First-principles data

ZrNF (P-43m, no. 215) was studied in TPSS (remark: doubtful: it includes the strain energy of another functional's geometry), where its energy relative to the F-43m ordering equals -111.4 meV per atom.
Within LDA, MnPtSb (P42/mmc, no. 131) (remark: doubtful: it includes the strain energy of another functional's geometry) is found to have an energy relative to the F-43m ordering of 198.9 meV per atom.
Within PET-MAD-S 1.6 (machine-learned potential), ZrPtGe (P42/mmc, no. 131) is found to have an energy relative to the F-43m ordering of 381.8 meV per atom.
Within SevenNet-l3i5 (machine-learned potential), PtCdPb (P4/nmm) is found to have an energy relative to the F-43m ordering of 47.71 meV per atom.
InAlSb2 (Ima2) was studied in PBEsol, where its energy relative to the F-43m ordering equals -3.198 meV per atom.
Within r2SCAN, RuPtAgAl (P-43m, no. 215) (remark: doubtful: it includes the strain energy of another functional's geometry) is found to have an energy relative to the F-43m ordering of 3.529 meV per atom.
LiCuS (P-42m) was studied in PBEsol, where its energy relative to the F-43m ordering equals 19.38 meV per atom, its hole effective mass mh* harmonically averaged over directions equals 0.357 m_e, its polycrystalline shear modulus in the Voigt-Reuss-Hill approximation equals 37.59 GPa, its E_VRH equals 96.64 GPa and its maximum zone-centre vibrational frequency of the computational cell equals 455.7 1/cm.
CsKWF6 (P42/mmc, no. 131) was studied in LDA, where its energy relative to the F-43m ordering equals -11.41 meV per atom.
Within PBE, ScCoTe (P-43m, no. 215) (remark: doubtful: it includes the strain energy of another functional's geometry) is found to have an energy relative to the F-43m ordering of 502.9 meV per atom.
BaSrHfZrO6 (P4/nmm, no. 129) was studied in PBEsol, where its energy relative to the F-43m ordering equals 0.448 meV per atom.